Computed values

The (110) surface of B2 NiMn (Pm-3m) (4.1 Å film) was studied in DFT (PBEsol), where its net magnetic moment equals 2.2 μB/atom.
Within rev-vdW-DF2, a 2D sheet of Fe2AsCl (P4mm) (4 layers) is found to have a net magnetic moment of 1.2 μB/atom.
CoFeB2(010) surface (Pmc21) (7.8 Å film) was studied in DFT (PBEsol), where its net magnetic moment equals 0.5 μB/atom.
Within DFT (PBE), cobalt(001) surface (Fm-3m) (6.9 Å film) is found to have a net magnetic moment of 1.7 μB/atom.
Within DFT (PBEsol), rock-salt holmium monosulfide is found to have a net magnetic moment of 1.7 μB/atom.
A (0001) film of Ti3In (about 7 Å thick, with Sn for the outermost In) was studied in DFT (PBE), where its net magnetic moment equals 0.6 μB/atom.
SnCuMn2(100) surface (Ama2) (8.6 Å film) was studied in rev-vdW-DF2, where its net magnetic moment equals 1.4 μB/atom.
CsCl-type CoBe(110) surface (7.3 Å film) was studied in rSCAN, where its net magnetic moment equals 0.5 μB/atom.
Within DFT (PBE), Nb2VTiO8 (Immm) is found to have a net magnetic moment of 0.2 μB/atom.
SnCoRu2(110) surface (Fm-3m) (4.3 Å film) was studied in DFT (PBEsol), where its net magnetic moment equals 0.6 μB/atom.
A (001)-oriented film of Co3Fe (about 8 Å thick ({111} on the underlying cubic axes), with Cu for the outermost Fe) was studied in DFT (LDA), where its net magnetic moment equals 1.2 μB/atom.
A (11-20)-oriented film of nickel (about 8 Å thick, with Fe for the outermost Ni) was studied in DFT (LDA), where its net magnetic moment equals 1.4 μB/atom.
A 2D sheet of Sn2MoS6 (C2/m) (1 layer) was studied in rev-vdW-DF2, where its net magnetic moment equals 0.1 μB/atom.
Within vdW-DF-cx, NiPd (Pmmn) is found to have a net magnetic moment of 0.5 μB/atom.
Experimentally, Fe (Im-3m) has a saturation moment per atom of 2.21 μB (α, bcc). Within DFT (r2SCAN), bcc Fe (Im-3m) is found to have a net magnetic moment of 2.5 μB/atom.
MnLiS2 (R-3m) was studied in DFT (PBE) (remark: not the ground state), where its net magnetic moment equals 1.0 μB/atom.